formula	space group	method	calculated Eg [eV]
trigonal ordered Ge0.5Si2.5C	P3m1	r²SCAN	0.00